ωB97X-D3(BJ) gives the gas-phase ligand exchange MoO2I2 + Si2H6 → MoH(O)2I + SiH3SiH2I a bond length r(Mo–I) (reactant 1, reacting bond) of 2.57 Å, a Mayer bond order of the first reactant's reacting molybdenum–iodine bond of 1.12, a q_Hirshfeld(Mo) in the first reactant of 0.75 e, a R_Si–H (reacting bond in reactant 2) of 1.49 Å, a MBO of the reacting Si–H bond in reactant 2 of 0.95 and a reaction-site Si charge in the second reactant from Hirshfeld population analysis of 0.2 e.